First-principles data

According to r²SCAN+rVV10, Sn4Ge3Si3 (Imm2) has a calculated band gap Eg of 0.00 eV.

At the PBEsol+SOC level, TaWTi2S8 (P3m1) shows a calculated band gap Eg of 0.00 eV.

At the DFT-r2SCAN level, ZrZnBi (I4/mmm) shows a calculated band gap Eg of 0.00 eV.

According to mBJ, Sc3InN4 (Pmmm) has a calculated band gap Eg of 1.59 eV.

At the HISS+SOC level, CaCuSn (P4/nmm) shows a calculated band gap Eg of 0.00 eV.

At the rVV10 level, TiMo3S6Te2 (P3m1) (on the lattice of ZrMo3S6Te2) shows a calculated band gap Eg of 0.00 eV.

According to DFT-HSE06, Sr2GaTaO6 (I4/m) has a calculated band gap Eg of 5.69 eV.

At the PBEsol+DMFT level, CsCl-type MnRh (remark: not the ground state) shows a calculated band gap Eg of 0.00 eV.